## CaNTe (P21/c)
r2SCAN+rVV10 results
cell volume per atom: 29.6 Å³ per atom

## Ta5Mo4Rh (P4/mmm)
DFT (r2SCAN) results
cell volume per atom: 16.5 Å³ per atom

## AgCaInMg (F-43m)
DFT (r2SCAN) results
cell volume per atom: 23.1 Å³ per atom

## barium metatantalate (P4/mmm)
DFT (r2SCAN) results
cell volume per atom: 14.1 Å³ per atom

## CuPd2S4 (Fd-3m)
DFT (r2SCAN) results
cell volume per atom: 17.6 Å³ per atom

## AlLaTe2 (Pm)
r2SCAN+rVV10 results
cell volume per atom: 29.3 Å³ per atom

## Ga3LaZn (I-4m2)
DFT (r2SCAN) results
cell volume per atom: 19.8 Å³ per atom

## Cu2Ni3Zn3 (Immm)
DFT (r2SCAN) results
cell volume per atom: 11.6 Å³ per atom

## AuBr2Cl2K2 (Fmmm)
r2SCAN+rVV10 results
cell volume per atom: 30.4 Å³ per atom

## Cs2Cu2Te4Th (C2/m)
r2SCAN+rVV10 results
cell volume per atom: 33.7 Å³ per atom

## AgGa3Sn4Sr2 (P-4m2)
DFT (r2SCAN) results
cell volume per atom: 26.1 Å³ per atom

## ordered KTe0.5Se1.5 (P21/c)
r2SCAN+rVV10 results
cell volume per atom: 34.5 Å³ per atom